Calculated properties

We ran DFT-PBEsol on a trigonal BaCa₂S₃(112̄0) slab (P3̄m1, #164) (8.3 Å slab) and found that its specific surface energy is 0.79 J m⁻².

We ran DFT-PBEsol on BaSrHf2O6 (P4/mmm) and found that its volume is 14.0 Å³/atom.

We ran HSE06@PBE on a (110) slab of cubic diamond (C) (H-terminated 7.5 Å slab) and found that its ionization energy is 3.73 eV.

When a monoclinic Hf₃ZrN₄(010) slab (C2/m, #12) (8.0 Å slab) is calculated with DFT (LDA), the WF is 3.24 eV.

We ran PW91 on an orthorhombic TiMoSi₄(110) slab (F222, #22) (8.2 Å slab) (remark: doubtful: it includes the strain energy of another functional's geometry) and found that its specific surface energy is 2.31 J m⁻².

We ran vdW-DF-C09 on the (001) surface of galena (PbS) (Fm-3m) (11.8 Å film) (remark: doubtful: it includes the strain energy of another functional's geometry) and found that its specific surface energy is 0.46 J m⁻².

We ran r2SCAN+rVV10 on triclinic Bi₄V₄O₁₅Cl (P1, #1) and found that its max. atomic spin moment m_s is 0.685 μB.

When neutral Cd on the Mg site in rhombohedral MgCdSe₂ (R3m, #160) (pure-element reservoirs, 28-atom supercell) is calculated with DFT-PBE, the E_f is 1.25 eV.

We ran DFT (r2SCAN) on Te substituting for As (site 2 of 2) in Al2PAs (Cm) (1 in 12) (remark: doubtful: it includes the strain energy of another functional's geometry) and found that its ΔE_sub is 1.39 eV.

When a neutral missing Ta atom (site 1 of 3) in orthorhombic Ta₃NbS₈ (Pmm2, #25) (24-atom host supercell) is calculated with PBE+D3(BJ), the D(E) averaged from about 0.4 eV below to about 0.4 eV above E_F is 0.590 states/eV per atom.

When a monoclinic AlTaO₄(001) slab (C2/m, #12) (12.4 Å slab) is calculated with PBE0@PBE, the calculated energy band gap is 6.52 eV.

When a neutral missing Fe atom in orthorhombic FeSe₂ (Fe-rich environment, 24 atoms per supercell) is calculated with DFT-PBE (remark: doubtful), the E_f is 1.79 eV.

We ran DFT-PBE on rhombohedral CoFe (R3̄m, #166) and found that its heat of formation is 0.06 eV per atom.

When a Bi substitutional on Sn in trigonal TiSnS₄ (P3m1, #156) (1-in-4 replacement) is calculated with PBE+D3(BJ) (remark: doubtful: the moment doesn't fit the electron count, so bands are partly filled on this k-mesh), the cell spin magnetic moment is 0.556 μB and the max. atomic spin moment m_s is 0.065 μB.

When a sheet of CdI2-type FeBr2 (P-3m1) (1 layer) is calculated with rev-vdW-DF2, the WF is 5.41 eV.

When Sn substituting for Al (next to 2 As and 2 P) in Ga3Al3P5As (P1) (1 in 6) is calculated with DFT (r2SCAN) (remark: doubtful: it includes the strain energy of another functional's geometry), the ΔE_sub is 2.39 eV.